{"compound": "rhombohedral CdGaSbSe", "space_group": "R3m", "system": "(11-20) facet, t_film = 10.8 Å", "method": "r²SCAN", "ionisation energy [eV]": 5.26}
{"compound": "tetragonal AuPd2Pt9", "space_group": "P4/mmm", "system": "neutral palladium-on-platinum antisite (site 1 of 4), simulation box of 24 atoms", "method": "PBEsol", "average DOS within approximately ±0.4 eV of the Fermi level [states/eV per atom]": 1.470}
{"compound": "monoclinic In5S7", "space_group": "C2/m", "system": "neutral vacant sulfur site (site 1 of 4), 36-site supercell, μ_S at the S-rich limit", "method": "r²SCAN+SOC", "remark": "doubtful: it includes the strain energy of another functional's geometry", "ΔE_f [eV]": 2.11}
{"compound": "tetragonal AsHgPd5", "space_group": "P4/mmm", "system": "copper-on-palladium substitution (12-fold site), 1/20 substitution", "method": "PBEsol", "substitution energy [eV]": 0.30}
{"compound": "tetragonal Co8Nb2TaTi", "space_group": "P-4m2", "method": "PBEsol", "average DOS within approximately ±0.4 eV of the Fermi level [states/eV per atom]": 1.451, "spin polarization near E_F [%]": -7.18}
{"compound": "trigonal Al2C2Hf3Ta", "space_group": "P3m1", "method": "SCAN", "average DOS within approximately ±0.4 eV of the Fermi level [states/eV per atom]": 0.312}
{"compound": "SrMgAg5", "space_group": "I-4m2", "method": "r²SCAN", "volume [A^3/atom]": 20.7}
{"compound": "InGaZnO4", "space_group": "R3m", "system": "neutral N interstitial, 28-atom cell, from the pure elements", "method": "r²SCAN", "ΔE_f [eV]": 4.84}